First-principles data

crystal & case & theory & remark & mean internuclear distance r of the bonds taking part in the stretch [angstrom] \\
\hline
α-cristobalite SiO2(101) with 4.9 single silanols per nm² & band of the O-H stretch of OH bonded to Hf and Si (one mode per cell) at the reacting site after the step Hf-O-H* + SiCl4 → Hf-O-SiCl3* + HCl (earlier: HfCl4 binds at O-H and loses Cl as HCl, then H2O replaces the grafted group's Cl with OH, releasing HCl (three times)), 1.6 nm² cell & rev-vdW-DF2 & the product may have lower forms & 0.979 \\
bare Si(100), with buckled dimers (p(2×2)) & band of the symmetric Si-C stretch of CH3 bonded to Si (one mode per cell) at the reacting site after the step SiMe3(NMe2) → SiMe3* + NMe2*, 1.2 nm² cell & GGA-PBEsol & the product may have lower forms & 1.879 \\